Computed values

Compound & Space group & Case & Functional & Remark & Result \\
\hline
Ru6Ta3Mo3Ni4 & Fmm2, no. 42 & - & r²SCAN & - & E_form 0.00 eV per atom \\
NaO & P63/mmc & (11-20) surface, 9.2 Å film & HSE & - & calculated E_g 3.05 eV \\
LaCO & C2/m, no. 12 & (0 1 0)-oriented surface, 7.9 Å film & GGA-PBEsol & - & surface energy σ 0.86 J m⁻² \\
MgRh2 & Fd-3m, no. 227 & iridium incorporated on the rhodium sublattice, 1 in 16 & GGA-PBEsol & - & substitutional energy 0.09 eV \\
Ti12PtIn3 & P4/mmm, no. 123 & neutral platinum-on-indium antisite (site 2 of 2), 32-atom cell, from the pure elements & LDA & doubtful: it includes the strain energy of another functional's geometry & energy of formation -0.86 eV \\
Sc3InS6 & R3, no. 146 & antimony incorporated on the sulfur sublattice (site 2 of 2), 1 in 24 & r²SCAN & - & substitutional energy 3.37 eV \\
AuAg4 & - & slab cut parallel to the (001) plane, about 10 Å thick ({100} on the underlying cubic axes), with Pd for the outermost Ag & HSE12+SOC & - & DOS within ~0.2 eV of E_F 0.273 states/eV per atom \\
ZrPbO4 & I41md & - & r²SCAN & - & calculated minimum vertical band gap 1.260 eV \\
V2NbMoTe8 & Pmm2, no. 25 & neutral hydrogen interstitial, 24-atom cell & HSE & - & DOS within ~0.4 eV of E_F 0.208 states/eV per atom; spin polarisation of the electronic states near the Fermi level 58.35 %; net magnetic moment of the simulation cell (spin only) 3.057 Bohr magnetons; largest local spin magnetic moment μ_spin 1.659 Bohr magnetons \\
Ba2SrV2O8 & R-3m & neutral O interstitial, 26-atom cell & HLE17 & - & net magnetic moment of the simulation cell (spin only) 2.001 Bohr magnetons; largest local spin magnetic moment μ_spin 1.235 Bohr magnetons \\
RuSnSe & P21/c, no. 14 & (1 0 0)-oriented surface, 11.8 Å film & GGA-PBEsol & - & surface energy σ 0.90 J m⁻² \\
Mg2Y4MnCrB2 & I4/mmm, no. 139 & - & HSE & - & E_form -0.09 eV per atom \\
La2Rh2Au & Cmmm, no. 65 & (1 1 0)-oriented surface, 11.4 Å film & BLYP & doubtful: it includes the strain energy of another functional's geometry & surface energy σ 0.78 J m⁻² \\
CdHg2Se2Te & Cmc21, no. 36 & (1 1 0)-oriented surface, 6.6 Å film & sX-LDA & doubtful: it includes the strain energy of another functional's geometry & surface energy σ 0.30 J m⁻² \\
Ba2YS3 & P-3m1, no. 164 & (10-10)-oriented surface, 14.4 Å film & r²SCAN & - & surface energy σ 0.74 J m⁻² \\
CaRhZn & Pnma & (110) surface, 11.1 Å film & r²SCAN & - & work function 3.26 eV \\
IrCo2NiGa4 & R-3m, no. 166 & (10-10)-oriented surface, 3.6 Å film & r²SCAN & - & work function 4.43 eV \\
MgVO3 & Cmcm, no. 63 & - & GGA-PBEsol & - & largest local spin magnetic moment μ_spin 0.754 Bohr magnetons \\
YLuH2O2S2 & Pm & - & GGA-PBEsol & - & average volume per atom 14.6 Å3/atom \\
Hg4S2SeTe & Amm2 & - & GGA-PBEsol & - & E_form -0.15 eV per atom \\
Y7Pd2Se2 & Imm2 & (010) surface, 7.6 Å film & r²SCAN & - & work function 3.59 eV \\
Zr8ZnN4 & P-1, no. 2 & neutral nitrogen vacancy defect, 26-atom cell, from the pure elements & PET-OMat-S (machine-learned potential) & - & energy of formation 3.78 eV \\
Ru3Ir & P-6m2, no. 187 & (11-20)-oriented surface, 5.4 Å film & GGA-PBEsol & - & DOS within ~0.2 eV of E_F 1.455 states/eV per atom \\
YCuW2O8 & P-1, no. 2 & - & r²SCAN & - & photon energy at which the absorption coefficient reaches 10 μm⁻¹ 1.997 eV; RI at 589 nm 2.814; RI at 193 nm 1.825; optical extinction coefficient at a wavelength of 193 nm 1.270 \\
Ti4WCo3 & P4/mmm, no. 123 & (1 1 0)-oriented surface, 6.4 Å film & r2SCAN+rVV10 & - & DOS within ~0.2 eV of E_F 0.950 states/eV per atom \\
Co3PtPd & R3m, no. 160 & - & r²SCAN & - & lattice parameter a 2.647 Å; lattice constant c 31.63 Å \\
HfNb4MoN6 & R3, no. 146 & carbon incorporated on the nitrogen sublattice (site 1 of 2), 1 in 24 & r²SCAN & - & lattice parameter a 5.157 Å; lattice constant c 16.72 Å; ⟨d_NN⟩ (dopant site, 6-fold coordination) 2.203 Å; atomic volume change ΔΩ/Ω_0 0.144 % \\
Sn3Ge3Si2 & Pm & Sb substituting for Sn (next to 1 Ge, 1 Si and 2 Sn), 1 in 12 & r²SCAN & doubtful & substitutional energy 0.20 eV \\
ordered In0.2Ga0.6Al0.2Sb & Cm, no. 8 & - & GGA-PBEsol & - & E_form -0.10 eV per atom \\
Al5NP3As & Imm2, no. 44 & (1 0 0)-oriented surface, 3.8 Å film & HSE & - & calculated E_g 1.98 eV \\
Cu2CrS4 & I-42m & - & optB88-vdW & doubtful: the gap is so narrow that the bands may be inverted & effective mass of electrons 1.41 m_0 \\
SrCu2SiS4 & I-42m & (100) surface, 15.3 Å film & r²SCAN & - & valence band maximum below the vacuum level 4.88 eV \\